DFT results

When a free-standing 0.67 nm thick (100) film of NbP in I41md (4 atomic layers, with 2.6 O atoms/nm² adsorbed in an ordered layer on the top face, 300 K, current along [001]) is calculated with RPBE on rescaled r²SCAN geometries (remark: not checked against measurements; functionals differ widely on its moments), the ballistic conductance per width is 1.93 G₀/nm, the ballistic conductance per cross-sectional area is 0.222 ×10¹⁵ S/m², the ratio to the bulk's ballistic conductance per area is 8.43, the ratio to the bulk's conductivity (at the same constant relaxation time) is 6.51 and the ratio to the clean film's ballistic conductance (along the same crystal direction) is 0.811.